Calculated properties

| Formula | System | Method | Remark | Migration barrier at +2% biaxial strain in the (001) plane in the most favourable orientation [eV] |
|---|---|---|---|---|
| alpha-CaF2 | Cl_i migration, path: the lowest for long-range travel, charge +1 | r²SCAN | it may have changed its form; not checked against measurements | 1.092 |